Computed values

[LAK ΔSCF on r²SCAN geometries] low-density a-InGaZnO4 model with ρ = 5.24 g·cm⁻³, metal with a share of the trapped electrons at interstitial H (charge -1; with two electrons trapped on metals) (remark: not checked against measurements; a learned potential made the glass; some sites may ionize in a larger cell; some sites aren't minima in HSE06; most sites include a lasting rearrangement of the glass; most sites are probably less stable than at charge +1): scatter (1σ) of the core-level In 3d binding-energy shift (over 37 sites where that is In) = 0.38 eV
[r²SCAN ΔSCF] amorphous InGaO_x (In/Ga = 3/1), metal with a share of the trapped electrons at interstitial H (charge -1; with two electrons trapped on metals) (remark: not checked against measurements; a learned potential made the glass; most sites may ionize in a larger cell; some sites aren't minima in HSE06; most sites include a lasting rearrangement of the glass; most sites are probably less stable than at charge +1): scatter (1σ) of the core-level In 3d binding-energy shift (over 48 sites where that is In) = 0.24 eV